zinc-blende GaN (F-43m), interstitial sulfur atom (S_{i}) | r2SCAN, against HSE06's band edges | donor ionization energy ΔE_D from the conduction band edge: 1.84 eV | deepest defect level measured from the nearest band edge: 1.16 eV
orthorhombic Al2O5Sn (Cmcm), interstitial copper atom (Cu_{i}) | r2SCAN, against HSE06's band edges | donor ionization energy ΔE_D from the conduction band edge: 0.54 eV | deepest defect level measured from the nearest band edge: 2.41 eV | acceptor energy level E_A measured from the top of the valence band: 4.56 eV